Q: What does r²SCAN ΔSCF on r²SCAN+rVV10 geometries give for a surface Pt atom (bonded to 2 H and 9 Pt; 0.1 Å above the adsorbate-free surface's top heavy atom) beside the adsorbed product of the step H2 → H* + H* (H2 dissociates at a bond to H) on bare Pt(111) (coverage 0.94 per nm²) (remark: the program warned about the relaxation's electronic state; the product may have lower forms)?
A: The Pt 4f7/2 BE (vs. E_F, one-point calibration to experiment) is 70.99 eV, the Pt 4f7/2 BE shift from the substrate signal is -0.08 eV, the initial-state component of the Pt 4f7/2 binding energy shift with respect to the substrate line is -0.37 eV and the Pt 4f7/2 core-level shift from the substrate line (final-state part only) is 0.29 eV.

Q: What does RPBE ΔSCF on r²SCAN+rVV10 geometries give for a Pt atom (in C3H9Pt; bonded to 3 C, and to 4 Al of the surface) of reacted Pt(MeCp)Me3 (split into C3H9Pt (on Al) and C6H7 (on Al)) on clean (111) surface of aluminum (adsorbed at an areal density of 0.91/nm²) (remark: its lab check passed, but had no case like this; its calibration, in a metal, may not carry over; other products may be lower; less sure for a transition metal in a compound)?
A: The Pt 4f7/2 BE (vs. E_F, one-point calibration to experiment) is 72.69 eV.